Simulation summary

At the GGA-PBEsol level, K2AgVS4 (Fddd, No. 70) shows a calculated smallest direct gap of 1.38 eV.